Calculated properties

D019 Ir₃W was studied in HISS (remark: doubtful), where its near-Fermi-level density of states (DOS, window half-width ≈ 0.2 eV) equals 0.340 states/eV per atom.
Ir5CuAl4 (P4/mmm) (-1% biaxial strain in the (001) plane) was studied in optB88-vdW, where its near-Fermi-level density of states (DOS, window half-width ≈ 0.2 eV) equals 0.263 states/eV per atom.
Within WC, Ge₄NbTi₂Zr₃ (Amm2) (+1.6% biaxial strain in the (100) plane, other dimensions held) is found to have a near-Fermi-level density of states (DOS, window half-width ≈ 0.2 eV) of 0.866 states/eV per atom.
Co₂RhTi (P4/mmm) was studied in r2SCAN+SOC (remark: doubtful: a missing or small moment may come from starting with too little spin, or none), where its near-Fermi-level density of states (DOS, window half-width ≈ 0.2 eV) equals 1.056 states/eV per atom.
Ge₂Mg (P4₂/mnm) was studied in MGGAC, where its near-Fermi-level density of states (DOS, window half-width ≈ 0.2 eV) equals 0.333 states/eV per atom.
Within r2SCAN meta-GGA, AgBaMg₂Si (I4mm) (+1% biaxial strain in the (001) plane) (remark: doubtful: the average over energy may be far from the value at the Fermi level itself, and can even change the other way) is found to have a near-Fermi-level density of states (DOS, window half-width ≈ 0.2 eV) of 0.419 states/eV per atom.
Within LDA (VWN), rutile O₂Ru (+4.5% shear strain between [100] and [001]) is found to have a near-Fermi-level density of states (DOS, window half-width ≈ 0.2 eV) of 0.595 states/eV per atom.
BaCa₂Sn (Cmcm) (+1.6% biaxial strain in the (001) plane, other dimensions held) was studied in DFT (PBEsol), where its near-Fermi-level density of states (DOS, window half-width ≈ 0.2 eV) equals 0.569 states/eV per atom, its strain energy equals 3.362 meV per atom and its average in-plane normal stress (+ tensile, − compressive) equals 0.868 GPa.